Simulation summary

We ran HISS on the Ti4CO (110) surface (#109) (film thickness 7.4 Å) and found that its workfunction is 3.13 eV.
When the PtCu4 (001) surface (#87) (film thickness 5.5 Å) is calculated with r2SCAN (remark: doubtful: the k-mesh, or the interpolation on it, may be too coarse), the workfunction is 4.92 eV.